Computed values

DFT (r2SCAN) run on CaDyRu2Si2 [P4/nmm] finished: ρ_calc = 6.55 g/cc, energy relative to competing phases = 14 meV atom⁻¹, density of states at the Fermi energy = 0.60 per eV per atom
r2SCAN+rVV10 run on Ga3AsSe3 [Pc] finished: ρ_calc = 5.13 g/cc, energy relative to competing phases = 0 meV atom⁻¹, crystal binding energy relative to isolated atoms = 3.52 eV atom⁻¹
DFT (r2SCAN) run on CuNbS3 [Pnma] finished: ρ_calc = 4.20 g/cc, energy relative to competing phases = -17 meV atom⁻¹, crystal binding energy relative to isolated atoms = 4.73 eV atom⁻¹
DFT (r2SCAN) run on Ta2IrAl3 [P4/mmm] finished: ρ_calc = 11.31 g/cc, energy relative to competing phases = 120 meV atom⁻¹, crystal binding energy relative to isolated atoms = 6.17 eV atom⁻¹, density of states at the Fermi energy = 0.30 per eV per atom
r2SCAN+rVV10 run on potassium nitrate (KNO3) [R-3m] finished: ρ_calc = 2.24 g/cc, crystal binding energy relative to isolated atoms = 3.91 eV atom⁻¹ [experiment: KNO3 (Pnma): cohesive energy 1804.1 kJ/mol, or 3.7396 eV per atom (298 K); KNO3 (saltpeter, Pnma): density 2.11 g/cm³ (283.8 K)]
r2SCAN+U run on Na2CuV2O8 [P2_1] finished: ρ_calc = 3.29 g/cc, energy relative to competing phases = 151 meV atom⁻¹
DFT (r2SCAN) run on HfRu2Si2 [I4/mmm] finished: ρ_calc = 9.47 g/cc, energy relative to competing phases = 81 meV atom⁻¹, crystal binding energy relative to isolated atoms = 6.44 eV atom⁻¹, density of states at the Fermi energy = 0.29 per eV per atom
DFT (r2SCAN) run on K2SiO3 [Cmcm] finished: ρ_calc = 2.59 g/cc, energy relative to competing phases = 20 meV atom⁻¹, crystal binding energy relative to isolated atoms = 5.00 eV atom⁻¹ [experiment: K2SiO3 (phase not stated): density 2.27 g/cm³]
r2SCAN+rVV10 run on Li2TbYTe4 [C2/m] finished: ρ_calc = 5.61 g/cc
DFT (r2SCAN) run on MnHf3Ti7WO24 [P1] finished: ρ_calc = 5.94 g/cc, energy relative to competing phases = 53 meV atom⁻¹, crystal binding energy relative to isolated atoms = 6.87 eV atom⁻¹
DFT (r2SCAN) run on PtHgCd [P-62m] finished: ρ_calc = 15.06 g/cc, energy relative to competing phases = 135 meV atom⁻¹, crystal binding energy relative to isolated atoms = 2.56 eV atom⁻¹, density of states at the Fermi energy = 0.32 per eV per atom
DFT (r2SCAN) run on Sc8HfB12N2F [R3m] finished: ρ_calc = 4.64 g/cc, energy relative to competing phases = 29 meV atom⁻¹, crystal binding energy relative to isolated atoms = 6.42 eV atom⁻¹, density of states at the Fermi energy = 0.25 per eV per atom